ordered SrSe0.5S2.5 in P1 by DFT (r2SCAN) (remark: doubtful) → static permittivity 9.4